Simulation summary

With PBEsol, we obtain for VGa3 (I4/mmm) a phonon-limited resistivity at 300 K along the best direction of 25.20 μΩ cm, a ratio of the highest to the lowest resistivity by direction of 1.23, a phonon-limited resistivity at 77 K by Ziman's formula of 2.87 μΩ cm, a rise of the phonon-limited resistivity with temperature at 300 K of 0.39 % per K, a Drude lifetime of the electrons at 300 K of 63.6 fs and a plasma energy in PBEsol of 1.64 eV.
Calculations on perovskite H₃PdSr with PBEsol yield a phonon-limited resistivity at 300 K along the best direction of 4.93 μΩ cm, a ratio of the highest to the lowest resistivity by direction of 1.00, a phonon-limited resistivity at 77 K by Ziman's formula of 0.23 μΩ cm, a rise of the phonon-limited resistivity with temperature at 300 K of 0.772 % per K, a Drude lifetime of the electrons at 300 K of 31.9 fs and a plasma energy in PBEsol of 5.58 eV.